Simulation summary

formula	case	functional	remark	molecular adsorption energy (negative if bound) [eV]
Si(100)-(2×1), with one Cl on each dimer atom	B2H6 adsorbed, 1.18 nm² cell	r2SCAN+rVV10	not checked against measurements	-0.19
model SiOCH: methylated a-SiO2, 2.8 Si-CH3 nm⁻², 1.4 OH nm⁻²	tricarbonyl(trimethylenemethane)ruthenium adsorbed on a full inhibitor layer of benzoic acid (bound by PhCOOH + OH* → C7H5O2* + H2O; 0.7 per nm²), A = 1.45 nm² per cell	ωB97M-V//r2SCAN+rVV10	not checked against measurements; one patch of a glass that a learned potential made; the slab may have a lower form	-0.65
monoclinic HfO2(-111) hydroxylated to 2.3 OH/nm² at terminal sites and 2.3 OH/nm² at bridging sites	aniline adsorbed, A = 1.31 nm² per cell	optB88-vdW//r2SCAN+rVV10	not checked against measurements	-1.66
wurtzite CoO(0001) with 5.7 bridging OH per nm² (a model of native cobalt oxide)	bis(cyclopentadienyl)ruthenium adsorbed, A = 1.40 nm² per cell	r2SCAN+rVV10	not checked against measurements	-0.76
a-Si3N4 surface bearing 4.3 NH2 groups and 4.3 NH groups per nm²	tetrakis(dimethylamido)titanium adsorbed on a full inhibitor layer of acetic acid (bound by AcOH + NH2* → C2H3O2* + NH3; 4.3 per nm²), less one molecule per cell,, A = 1.16 nm² per cell	HSE06-D3(BJ)//r2SCAN+rVV10	not checked against measurements; one patch of a glass that a learned potential made; the slab has a lower form	-0.88
Cu2O(100) surface bearing 5.6 bridging OH groups per nm², representing the native oxide of copper	tricarbonyl(trimethylenemethane)ruthenium adsorbed on a full inhibitor layer of 3-hexyne (bound by hexyne + H* → C6H11*; 2.8 per nm²), less one molecule per cell,, A = 1.43 nm² per cell	rev-vdW-DF2//r2SCAN+rVV10	not checked against measurements	-0.66
a-Al2O3 with an OH site density of 7.2 sites/nm²	Mo(CO)6 adsorbed on a full inhibitor layer of hexafluoroacetylacetone (enol) (bound by Hhfac + OH* → C5HO2F6* + H2O; 2.7 per nm²), A = 1.11 nm² per cell	HSE06-D3(BJ)//r2SCAN+rVV10	not checked against measurements; one patch of a glass that a learned potential made; the slab has a lower form	-0.44
clean Co(0001)	tetrakis(dimethylamido)hafnium adsorbed on a full inhibitor layer of aniline (bound by aniline → C6H6N* + ½ H2; 2.0 per nm²), A = 1.47 nm² per cell	optB88-vdW//r2SCAN+rVV10	not checked against measurements; the inhibitors move aside, over an unknown barrier	-1.29
hydroxylated m-ZrO2(-111), bridging OH coverage 4.5 nm⁻²	bis(ethylcyclopentadienyl)ruthenium adsorbed on a full inhibitor layer of aniline (bound by aniline + OH* → C6H6N* + H2O; 2.3 per nm²), less one molecule per cell,, A = 1.33 nm² per cell	rev-vdW-DF2//r2SCAN+rVV10	not checked against measurements	-1.04
clean W(110)	HfCl4 adsorbed on a full inhibitor layer of butyl(dimethylamino)dimethylsilane (bound by SiMe2(nBu)(NMe2) → SiC8H20N* + ½ H2; 2.0 per nm²), less one molecule per cell,, A = 1.48 nm² per cell	rev-vdW-DF2//r2SCAN+rVV10	not checked against measurements; it binds more strongly between the inhibitors	-0.51
bare Cu(111)	tricarbonyl(trimethylenemethane)ruthenium adsorbed on a full inhibitor layer of pyridine (bound by pyridine → C5H4N* + ½ H2; 4.7 per nm²), less one molecule per cell,, 1.48 nm² cell	r2SCAN+rVV10	not checked against measurements	-0.59
a-TiO2 with an OH site density of 4.1 sites/nm²	tetrakis(dimethylamido)hafnium adsorbed on a full inhibitor layer of (dimethylamino)trimethylsilane (bound by SiMe3(NMe2) + H* → SiC3H9* + C2H7N; 3.4 per nm²), less one molecule per cell,, A = 1.46 nm² per cell	HSE06-D3(BJ)//r2SCAN+rVV10	not checked against measurements; one patch of a glass that a learned potential made	-0.96
a-Ta2O5 with an OH site density of 4.7 sites/nm²	MoO2Cl2 adsorbed on a full inhibitor layer of ethanol (bound by EtOH + OH* → C2H5O* + H2O; 4.7 per nm²), A = 1.27 nm² per cell	rev-vdW-DF2//r2SCAN+rVV10	not checked against measurements; one patch of a glass that a learned potential made; the slab has a lower form	-0.66
NH-terminated TiN(111) (a full NH monolayer on the sites of the next N layer)	butanethiol adsorbed, A = 0.93 nm² per cell	RPBE//r2SCAN+rVV10	not checked against measurements	0.34
bare Ru(0001)	(cyclopentadienyl)tris(dimethylamido)hafnium adsorbed on a full inhibitor layer of HCOOH (bound by HCOOH → CHO2* + ½ H2; 7.6 per nm²), less one molecule per cell,, 1.57 nm² cell	optB88-vdW//r2SCAN+rVV10	not checked against measurements	-1.20
amorphous MoO3 with 4.1 OH per nm² (a model of molybdenum's native oxide)	H2O adsorbed on a full inhibitor layer of (dimethylamino)trimethylsilane (bound by SiMe3(NMe2) + H* → SiC3H9* + C2H7N; 2.7 per nm²), 1.46 nm² cell	HSE06-D3(BJ)//r2SCAN+rVV10	r2SCAN+rVV10 missed its lab check on layers' densities and losses; one patch of a glass that a learned potential made	-0.29